Q: What does HSE06 at r2SCAN's lattice give for S on N's site next to interstitial H in BN (space group F-43m) (charge 0, C3v symmetry, local vibrational mode: the highest of 2, mainly a stretch of B-H)?
A: The harmonic wavenumber is 2973 cm-1.

Task: estimate the LAK on r2SCAN+rVV10 geometries result for 2H-WSe2 (P63/mmc) with Mn on 4.17% of the W sites (6.7×10²⁰ cm⁻³) (bulk layered crystal, periodic array of neutral dopants, at the undoped r2SCAN+rVV10 lattice, site symmetry mm2, no spin-orbit coupling) (remark: not checked against measurements; another form is close in energy, and other methods may prefer it).
Answer: band velocity relative to the undoped band's (corrected for the array's band folding, conduction band, at the level that one electron per dopant would reach) 0.99, spectral weight kept by the unfolded band (conduction band, at the level that one electron per dopant would reach) 83 %, share of the band on Mn (conduction band, at the level that one electron per dopant would reach) 2.6 % and share of the band on the replaced atom before doping (conduction band, at the level that one electron per dopant would reach) 3.2 %

Task: estimate the BEEF-vdW on rescaled rev-vdW-DF2 geometries result for Rh in place of one Co atom 1.9 Å below the Co/Si-terminated CoSi2(110) surface (remark: the same calculation in rev-vdW-DF2 missed its lab check on pure metals).
Answer: substitution energy (Rh taken from solid Rh, Co returned to ferromagnetic solid Co) 0.11 eV and segregation energy (from the like site 3.8 Å deep, negative if this site is favored) 0.07 eV

Task: estimate the r2SCAN with a full core hole result for an O atom (neighbours Ga at 1.96 Å (which has 5 O), In at 2.10 Å (6 O), In at 2.28 Å (6 O), In at 2.37 Å (6 O)) in amorphous mixed oxide of indium, gallium and zinc in the atomic proportions 2:3:1 (defect-free, melt-quenched sample 3, broadened by 1 eV, energy scale aligned to the experimental peak of ZnO) (remark: such values missed their lab check; a learned potential made the glass).
Answer: onset of the O K-edge absorption (where the cross-section reaches 0.25 Mb) 531.87 eV, centroid of the O K-edge absorption (over 528 to 548 eV) 538.38 eV, peak energy of the O K-edge absorption (1st of 3 peaks) 533.4 eV, peak energy of the O K-edge absorption (2nd of 3 peaks) 536.3 eV and peak energy of the O K-edge absorption (3rd of 3 peaks) 538.5 eV

Task: estimate the r2SCAN meta-GGA result for an In atom (bonded to 5 O; 3.86 Å from the defect) at an O vacancy (charge +2; the missing O was bonded to 1 In and 2 Ga; nearest metals In at 1.8 Å, Ga at 2.2 Å, Ga at 2.5 Å, In at 3.2 Å and Ga at 3.5 Å) in amorphous In-Ga-Zn oxide (In:Ga:Zn = 1:4:1) (remark: such values missed their lab check, which had only other elements; a learned potential made the glass; includes a lasting rearrangement of the glass).
Answer: quadrupole coupling C_Q of ¹¹⁵In 257 MHz and field-gradient asymmetry η 0.33

Q: What does r2SCAN-D4//ωB97X-D3(BJ) give for the gas-phase ligand exchange Hf(N(CH3)2)4 + SiCl4 → Hf(N(CH3)2)3Cl + SiCl3N(CH3)2 (remark: not checked against measurements; a far lower saddle may exist)?
A: The activation enthalpy at 298 K (from separated reactants, singlet path) is -43.4 kJ/mol.

Task: estimate the TASK result for an O vacancy near the interface of amorphous Al2O3 on monolayer WSe2 (2.1 Å into the amorphous Al2O3 from interface 1, at a site bonded to 3 Al) (remark: one site in one model; shallow levels aren't counted; a lower structure may be missing).
Answer: stable charge across the gap of monolayer WSe2 2 e

Task: estimate the r2SCAN+rVV10 result for polar o-Hf0.5Zr0.5O2 co-doped on the cation sublattice with Y (6.25%) and W (3.12%) (fully relaxed, single Zr15Hf14Y2WO64 SQS).
Answer: mean Bader charge of Y 2.25 e, mean Bader charge of Hf 2.73 e, mean Bader charge of Zr 2.69 e, mean Bader charge of W 3.14 e and mean Bader charge of O -1.35 e

Q: What does r2SCAN+rVV10 give for a bare h-La2O3(0001) slab (cell area 1.20 nm²)?
A: The highest occupied level of the slab's upper half (relative to vacuum) is -5.77 eV and the lowest unoccupied level of the slab's upper half (relative to vacuum) is -1.35 eV.

Q: What does ωB97M-V//r2SCAN+rVV10 give for the ligand transfer O* + TiF4 → O-TiF3* + F*, which hands F to a top Al atom (originally bonded to 3 O) on clean α-Al2O3(0001) surface (cell area 1.37 nm²) (remark: not checked against measurements; a higher saddle may lie on the way)?
A: The activation barrier (from the adsorbed state) is 0.12 eV, the transition-state energy (relative to the separated reactants) is -4.21 eV and the reverse barrier is 0.16 eV.

Task: estimate the HSE06 on r2SCAN+rVV10 geometries result for 6-layer WS2 stacked as AbA BcB CaC AbA BcB AbA (anion sites upper case, cation sites lower case) (bottom-up stacking notation, uppercase anions) (remark: not checked against measurements).
Answer: valence band maximum relative to the vacuum above (at Γ) -5.513 eV, share of the valence band maximum on layer 1 from the bottom 0.00 %, share of the valence band maximum on layer 2 from the bottom 4 %, share of the valence band maximum on layer 3 from the bottom 16 %, share of the valence band maximum on layer 4 from the bottom 35 % and share of the valence band maximum on layer 5 from the bottom 35 %

Task: estimate the r2SCAN ΔSCF result for an O atom (neighbours Ga at 1.82 Å (which has 4 O), Zn at 2.00 Å (4 O), In at 2.16 Å (5 O), In at 2.40 Å (6 O)) in amorphous mixed oxide of indium, gallium and zinc in the atomic proportions 2:1:2 (pristine structure from quench run 7) (remark: not checked against measurements; a learned potential made the glass).
Answer: core-level O 1s binding-energy shift (relative to its element's mean in the defect-free film) 0.40 eV

Q: What does DD-PBE0 on HSE06 geometries give for the Mg–B complex (Mg_Si–B_C) in 4H-SiC (4H polytype, charge -2, spin 1/2, on the quasi-cubic site of C and the quasi-cubic site of Si, about C3v symmetry, nucleus: C with 4 Si at 1.86 to 1.92 Å, 2.95 Å from the atom with the most spin, mean of 3 alike)?
A: The isotropic ¹³C hyperfine coupling a is 27.8 MHz, the axial ¹³C hyperfine coupling b (A∥ = a + 2b) is 3.89 MHz and the net spin on the atom (in its Voronoi cell) is 0.040 electrons.

Q: What does binary-encounter-Bethe (BEB) theory on G0W0 levels//ωB97X-D3(BJ) give for gaseous GeClI (name: chloroiodogermylene) (remark: this method missed its lab check)?
A: The peak total electron-impact ionization cross section is 12.9 Å².

Task: estimate the r2SCAN meta-GGA result for a C-for-O substitution in ordered Hf0.5Zr0.5O2 (space group Pc, monoclinic) (at an O site coordinated by 1 Hf and 2 Zr (mean distance 2.11 Å), magnetic moment 0 μB in charge state 0 and 1 μB in charge state -1, metastable configuration in charge state -1) (remark: one charge is never the lowest (negative U); this method missed its lab check).
Answer: transition level above valence band (0/-1) 2.16 eV and transition level below conduction band (0/-1) 2.30 eV

Q: What does rev-vdW-DF2 give for the band of the Si-O stretch of OH bonded to Si (the higher in wavenumber of 2 such; one mode per cell) at the reacting site after the step O-H* + HfCp(NMe2)3 → O-Hf(C5H5)(NMe2)2* + HNMe2 on α-cristobalite SiO2(101) surface with 4.9 single silanol groups per nm² (simulation cell of 1.6 nm²) (remark: the product may have lower forms)?
A: The mean length of the stretching bonds is 1.623 Å.